Compound  Symmetry  Method  Formation energy [eV/atom]
KrCl$_{2}$ (krypton dichloride)  Ibam  r²SCAN+D3  -0.1
ZnAg$_{2}$Cl$_{6}$  P1  r²SCAN+rVV10  -0.8
CrZrB$_{4}$  Cmmm  DFT (PBEsol)  -0.8
RbF$_{2}$  I4/mmm  r²SCAN+rVV10  -2.0